First-principles data

BiAs3S2Te4 [R3m] was studied in rVV10, where its heat of formation equals -0.09 eV per atom.